Simulation summary

When Nb3TeI4Cl3 in P3m1 is calculated with r2SCAN+rVV10, the calculated density is 5.25 g/cm^3, the formation energy ΔEcp relative to the most competing phases is 2 meV atom⁻¹ and the E_coh is 4.01 eV atom⁻¹.

When CaAu4Zn2 in I4/mmm is calculated with r²SCAN, the calculated density is 12.46 g/cm^3, the formation energy ΔEcp relative to the most competing phases is -4 meV atom⁻¹, the E_coh is 3.17 eV atom⁻¹ and the total DOS at the Fermi energy is 0.29 per eV per atom.

We ran r2SCAN+U on Cl1 Fe3 O6 Pb2 in P-1 and found that its calculated density is 5.92 g/cm^3.

We ran r²SCAN on As1 Ir2 Sb1 Te2 in P21 and found that its calculated density is 10.94 g/cm^3, its formation energy ΔEcp relative to the most competing phases is 30 meV atom⁻¹ and its E_coh is 4.50 eV atom⁻¹.

When Cr1 P1 Ti1 in Pnma is calculated with r²SCAN, the calculated density is 5.43 g/cm^3, the formation energy ΔEcp relative to the most competing phases is -68 meV atom⁻¹, the E_coh is 4.80 eV atom⁻¹ and the total DOS at the Fermi energy is 0.27 per eV per atom.

When F11 Fe1 Na1 Zr2 in C2/m is calculated with GGA-PBE, the calculated density is 3.48 g/cm^3, the formation energy ΔEcp relative to the most competing phases is -12 meV atom⁻¹ and the E_coh is 5.35 eV atom⁻¹.

We ran r²SCAN on H4 Na2 Pd1 in I4/mmm and found that its calculated density is 2.89 g/cm^3 and its formation energy ΔEcp relative to the most competing phases is -20 meV atom⁻¹.

When Ba2 Co1 O4 in C2/m is calculated with r2SCAN+U, the calculated density is 5.52 g/cm^3 and the formation energy ΔEcp relative to the most competing phases is 11 meV atom⁻¹.

We ran r²SCAN on potassium magnesium chloride (KMgCl3) in Pnma and found that its calculated density is 2.34 g/cm^3, its formation energy ΔEcp relative to the most competing phases is 9 meV atom⁻¹ and its E_coh is 3.50 eV atom⁻¹. In experiments on it, the density is 2.34 g/cm³ (orthorhombic perovskite, single crystal, direct density measurement).

When CsMnPO4 in P-3 is calculated with r²SCAN, the calculated density is 3.86 g/cm^3 and the E_coh is 5.06 eV atom⁻¹.

We ran r2SCAN+rVV10 on As4 Sn3 in P-43m and found that its calculated density is 5.65 g/cm^3, its formation energy ΔEcp relative to the most competing phases is 14 meV atom⁻¹ and its E_coh is 3.30 eV atom⁻¹.

We ran r²SCAN on I3 Mn1 Rb1 in Imma and found that its calculated density is 4.53 g/cm^3, its formation energy ΔEcp relative to the most competing phases is 50 meV atom⁻¹ and its E_coh is 2.70 eV atom⁻¹.

When Li4AlNbO6 in C2 is calculated with r²SCAN, the calculated density is 3.82 g/cm^3, the formation energy ΔEcp relative to the most competing phases is 33 meV atom⁻¹ and the E_coh is 5.49 eV atom⁻¹.

We ran r2SCAN+U on Mg4 Mn1 O5 in C2/m and found that its calculated density is 3.99 g/cm^3 and its formation energy ΔEcp relative to the most competing phases is 16 meV atom⁻¹.

When F12 K1 Mg4 Na3 in Im-3 is calculated with r²SCAN, the calculated density is 3.11 g/cm^3 and the E_coh is 4.60 eV atom⁻¹.

We ran optB86b-vdW on Bi1 Po3 Tm1 in R3m and found that its calculated density is 9.33 g/cm^3 and its formation energy ΔEcp relative to the most competing phases is 14 meV atom⁻¹.

We ran r²SCAN on Ir1 La1 O3 in Pnma and found that its calculated density is 9.89 g/cm^3, its formation energy ΔEcp relative to the most competing phases is 65 meV atom⁻¹ and its E_coh is 6.15 eV atom⁻¹.

When Mn2 O6 Sn1 in P42/mnm is calculated with r2SCAN+rVV10, the calculated density is 5.95 g/cm^3, the formation energy ΔEcp relative to the most competing phases is 50 meV atom⁻¹ and the E_coh is 5.04 eV atom⁻¹.

When UIrGe in Pnma is calculated with GGA-PBE, the calculated density is 14.82 g/cm^3, the formation energy ΔEcp relative to the most competing phases is -57 meV atom⁻¹, the E_coh is 6.36 eV atom⁻¹ and the total DOS at the Fermi energy is 1.18 per eV per atom.

When tetragonal barium carbide is calculated with r²SCAN, the calculated density is 3.86 g/cm^3 and the E_coh is 5.84 eV atom⁻¹. Experiment gives it a density of 3.9 g/cm³ (X-ray density).

When CsCl-type LaZn is calculated with r²SCAN, the calculated density is 6.41 g/cm^3, the formation energy ΔEcp relative to the most competing phases is -11 meV atom⁻¹ and the total DOS at the Fermi energy is 0.98 per eV per atom.

We ran r²SCAN on La2 O6 Tc1 V1 in P21/c and found that its calculated density is 6.95 g/cm^3, its formation energy ΔEcp relative to the most competing phases is 76 meV atom⁻¹ and its E_coh is 6.54 eV atom⁻¹.

We ran r2SCAN+rVV10 on Cl4 K1 Nb1 O1 in C2 and found that its calculated density is 2.91 g/cm^3, its formation energy ΔEcp relative to the most competing phases is -21 meV atom⁻¹ and its E_coh is 4.36 eV atom⁻¹.

When yttrium oxide (Y2O3) in Pbcn is calculated with r²SCAN, the calculated density is 5.32 g/cm^3, the formation energy ΔEcp relative to the most competing phases is 64 meV atom⁻¹ and the E_coh is 7.16 eV atom⁻¹. In the lab, Y2O3 (cubic, Ia-3) shows a density of 5.03 g/cm³ (X-ray density) and a cohesive energy of 7.27 eV per atom (atomization enthalpy at 298 K, thermochemical cycle).